Computed values

one-shot HSE06 on r2SCAN+rVV10 orbitals and geometries run on isolated slab with 6 metal-atom layers built from bulk ferroelectric Pca21 HfO₂ in the (100) orientation, polar c axis, 1×2 surface cell (51 Å²), unpassivated, 2 Lu_Hf + 1 V_O per cell, Lu in the subsurface (second) cation layer (remark: not checked against measurements) finished: E_sol(Lu), bixbyite Lu₂O₃ consumed, monoclinic HfO₂ released = 0.471 eV per Lu